C3GeSi10 (R3m, #160) by r2SCAN meta-GGA -> crystal density 2.888 g/cm³, ⟨dNN⟩ 2.084 Å, unit-cell edge length a 3.513 Å, c-axis length 62.88 Å, average distance from the C site to its 4 nearest neighbors 2.014 Å